Within DD-PBE0 on HSE06 geometries, the Sc–N complex (Sc_Zr–N_O) in m-ZrO2 (charge +1, spin 1/2, on the O site with 3 Zr at a mean 2.09 Å, about C1 symmetry, nucleus: Zr with 7 O at 2.08 to 2.28 Å, 3.14 Å from the atom with the most spin) (remark: the isotropic part lacks core polarization) is found to have an axial hyperfine parameter b of ⁹¹Zr (defined by A∥ = a + 2b) of -1.87 MHz. A surface Ge atom (bonded to 3 Ge, and to In of the adsorbate; 0.1 Å above the adsorbate-free surface's top heavy atom) beside the adsorbed product of the step Ge-H* + InMe3 → Ge-InMe2* + CH4 on Ge(100)-(2×1), with one H on each dimer atom (coverage 0.78 per nm²) was studied in r2SCAN on r2SCAN+rVV10 geometries (remark: the product may have lower forms), where its atoms-in-molecules (AIM) charge on Ge in the ground state equals -0.17 e and its QTAIM charge of Ge in the presence of the core hole, including the hole's charge equals -0.47 e. Within DFT (r2SCAN), the 12 O atoms (those within 4 Å of the defect) at interstitial H (charge -1; as H on metal; nearest metals Zn at 1.7 Å, Zn at 1.8 Å, Zn at 1.9 Å, Zn at 2.6 Å and Zn at 3.3 Å) in Ga-Zn-O in the amorphous phase (Ga:Zn at. ratio 1:2) (remark: not checked against measurements; a learned potential made the glass; usually not the lowest form at this charge; without the cell's charged background, about 0.2 eV higher per unit of positive charge) is found to have an initial-state ⟨E_B(defect) − E_B(no defect)⟩ for the O 1s level of the same atoms of -0.03 eV. an extra Br atom in amorphous Ti37Al27C36 (in one cell, at the highest saddle of the easiest endless path, with nearby atoms Al 2.35, Ti 2.44, Al 2.60, Ti 2.64, Al 2.69 Å away, without zero-point energy) was studied in RPBE on rescaled r2SCAN geometries (remark: not checked against measurements; a most stable site has a host atom moved to another place, and a lower one may have been missed; for H in metallic glasses such barriers are mostly above the measured ones; a learned potential made the glass), where its energy barrier to diffusion E_diff equals 3.84 eV. The C–C complex (C_O–C_O) in α-quartz SiO2 (in its lowest form at each charge) was studied in hybrid DFT (HSE06) (remark: depends on the cell's size; not checked against measurements), where its formation energy relative to the unstrained crystal at -1.5% hydrostatic volume strain, defect charge 0 equals -60 meV, its formation energy relative to the unstrained crystal at +1.5% hydrostatic volume strain, defect charge 0 equals 75 meV, its ΔE_form (-2% biaxial strain, (001) plane, q = 0) equals -180 meV, its ΔE_form (+2% biaxial strain, (001) plane, q = 0) equals 281 meV, its E_form(ε = -1%) − E_form(ε = 0), uniaxial σ ∥ [100], q = 0, lowest-energy orientation equals -99 meV and its E_form(ε = +1%) − E_form(ε = 0), uniaxial σ ∥ [100], q = 0, lowest-energy orientation equals -16 meV. Within DFT (r2SCAN), BAs (F-43m) (under a constant hydrostatic pressure of 8 GPa, in tension along [100], other stresses relaxed, stress and strain counted from the hydrostatic state) is found to have a transverse strain perpendicular to the loading direction and to [010] at 1% tensile strain of -0.2 %, a transverse strain perpendicular to the loading direction and to [010] at 2.5% tensile strain of -0.5 %, a transverse strain perpendicular to the loading direction and to [010] at 5% tensile strain of -0.9 %, a transverse strain perpendicular to the loading direction and to [010] at 7.5% tensile strain of -1.3 %, a transverse strain perpendicular to the loading direction and to [010] at 10% tensile strain of -1.6 % and a transverse strain perpendicular to the loading direction and to [010] at 12.5% tensile strain of -1.8 %. initially clean rutile SnO2(110) with 0.8 adsorbed HF molecules per nm² (1.29 nm² cell) was studied in HSE06//r2SCAN+rVV10 (remark: sensitive to the slab's thickness), where its vacuum level offset between the modified and unmodified surfaces (modified minus unmodified), referenced to the bulk-like region of the slab equals 0.03 eV. The etch reaction CoO(s) + 2 HCl(g) + PMe3(g) → CoCl2(PMe3)(g) + H2O(g) of bulk crystalline CoO (Fm-3m) was studied in HSE06-D3(BJ)//r2SCAN+rVV10 (remark: only r2SCAN+rVV10 has a lab check's verdict; another spin state is close in energy), where its overall reaction energy per removed atom equals -0.87 eV.